When an Ir interstitial in diamond cubic Si (Fd$\bar{3}$m) (charge 0, spin 1/2, about Cs symmetry, nucleus: Si with 4 Si at 2.33 to 2.52 Å and 1 Ir at 2.44 Å, 3.96 Å from the atom with the most spin, mean of 2 alike) is calculated with PBEsol on HSE06 geometries (remark: the isotropic part lacks core polarization), the ²⁹Si Fermi contact term is -1.04 MHz and the anisotropic ²⁹Si hyperfine constant b (A∥ = a + 2b) is -2.47 MHz.